First-principles data

Within PBEsol, InNi$_3$Se$_2$Sn [R-3m] is found to have an average DOS within approximately ±0.4 eV of the Fermi level of 0.523 states/eV per atom.

Within r2SCAN, a neutral Au interstitial in Au9CuIn2 [P4/mmm] (24-atom cell) is found to have an average DOS within approximately ±0.4 eV of the Fermi level of 0.291 states/eV per atom.

A neutral Rb-site vacancy (V$_{Rb}$) in F$_6$KPdRb$_2$ [I4/m] (30-atom cell) was studied in r2SCAN-L, where its average DOS within approximately ±0.4 eV of the Fermi level equals 0.373 states/eV per atom.

A neutral Sr-site vacancy (V$_{Sr}$) in Ag$_6$Sn$_2$Sr [P4/mmm] (36-atom cell) was studied in r2SCAN+SOC, where its average DOS within approximately ±0.4 eV of the Fermi level equals 0.317 states/eV per atom.

Cr$_7$V$_6$ [R-3m] was studied in HISS, where its average DOS within approximately ±0.4 eV of the Fermi level equals 0.537 states/eV per atom.

Within HISS, a Si-on-Al substitution (Si$_{Al}$) in AlRu$_4$Ta$_3$ [P4/mmm] (1 in 4) is found to have an average DOS within approximately ±0.4 eV of the Fermi level of 0.303 states/eV per atom.

Al$_3$CoCu$_2$Sc$_2$Zr [Amm2] was studied in N12, where its average DOS within approximately ±0.4 eV of the Fermi level equals 0.891 states/eV per atom.

Within LDA, La3TiBi5 [P63/mcm] (remark: doubtful) is found to have an average DOS within approximately ±0.4 eV of the Fermi level of 0.427 states/eV per atom.

A Pb-on-Ag substitution (Pb$_{Ag}$) in Ag$_4$LaMg$_8$ [I4/mmm] (6.25% Pb) was studied in PBEsol, where its average DOS within approximately ±0.4 eV of the Fermi level equals 0.505 states/eV per atom.

Cu$_6$HfZr [Pmm2] was studied in r2SCAN+rVV10, where its average DOS within approximately ±0.4 eV of the Fermi level equals 0.462 states/eV per atom.

A Zr-on-Hf substitution (Zr$_{Hf}$) in Hf$_4$InSn [P4/mcc] (1 in 16) was studied in HISS, where its average DOS within approximately ±0.4 eV of the Fermi level equals 0.470 states/eV per atom.

An Ag-on-Au substitution (Ag$_{Au}$) (next to 12 Au) in Au$_3$Ni [P4/mmm] (1 in 24) was studied in PBEsol, where its average DOS within approximately ±0.4 eV of the Fermi level equals 0.905 states/eV per atom.

Within rMS-RPBEl, Rh substituting for Co (site 5 of 5) in Co5Ni3Ag2 [P3m1] (6.67% Rh) is found to have an average DOS within approximately ±0.4 eV of the Fermi level of 0.806 states/eV per atom, a spin polarisation of the electronic states near the Fermi level of -60.54 %, a total magnetic moment per cell of 32.6 μ_B and a highest spin moment of any atom of 1.937 μ_B.

A Ta-on-Zr substitution (Ta$_{Zr}$) in Pd$_9$ZnZr$_2$ [P4/mmm] (1 in 4) was studied in HSE06, where its average DOS within approximately ±0.4 eV of the Fermi level equals 0.224 states/eV per atom.

Within WC, an As-on-Mo substitution (As$_{Mo}$) in molybdenum diphosphide (MoP$_2$) [Cmc2$_1$] (25% As) is found to have an average DOS within approximately ±0.4 eV of the Fermi level of 0.290 states/eV per atom.

Al$_4$CoRh$_2$Ru [C2/m] was studied in PBEsol, where its average DOS within approximately ±0.4 eV of the Fermi level equals 0.222 states/eV per atom.

Within TM, Mo$_4$SSe$_{15}$Ti$_2$W$_2$ [P1] is found to have an average DOS within approximately ±0.4 eV of the Fermi level of 0.362 states/eV per atom.

A Nb-on-Ta substitution (Nb$_{Ta}$) in HfNTa [P4/nmm] (1 in 8) was studied in r2SCAN-L, where its average DOS within approximately ±0.4 eV of the Fermi level equals 0.445 states/eV per atom.

Ga substituting for Si (site 2 of 3) in V3CoNi2Si3 [P3m1] (1 in 12) was studied in r2SCAN (remark: doubtful), where its average DOS within approximately ±0.4 eV of the Fermi level equals 0.597 states/eV per atom, its spin polarisation of the electronic states near the Fermi level equals 5.60 %, its total magnetic moment per cell equals 7.307 μ_B and its highest spin moment of any atom equals 1.265 μ_B.

MoNi$_7$ [Fm-3m] was studied in r2SCAN, where its average DOS within approximately ±0.4 eV of the Fermi level equals 1.157 states/eV per atom, its spin polarisation of the electronic states near the Fermi level equals -30.40 % and its highest spin moment of any atom equals 0.929 μ_B.

Within vdW-DF-C09, a neutral Ag-site vacancy (V$_{Ag}$) (site 1 of 3) in Ag$_3$Ba$_4$Ga [Pmm2] (32-atom cell) is found to have an average DOS within approximately ±0.4 eV of the Fermi level of 0.786 states/eV per atom.

Within r2SCAN, a neutral Sc vacancy (next to 2 Sc, 4 Si and 8 Zn) in Sc2Zn3Si [Fmmm] (36-atom cell) is found to have an average DOS within approximately ±0.4 eV of the Fermi level of 0.485 states/eV per atom.

Nb substituting for Ta in Ba3Ta2O7 [I4/mmm] (1 in 4) was studied in PBEsol, where its average DOS within approximately ±0.4 eV of the Fermi level equals 0.245 states/eV per atom.

A Ba-on-Sr substitution (Ba$_{Sr}$) (site 2 of 2) in O$_9$ScSr$_3$Ta$_2$ [P-3m1] (1 in 6) was studied in rev-vdW-DF2, where its average DOS within approximately ±0.4 eV of the Fermi level equals 0.185 states/eV per atom.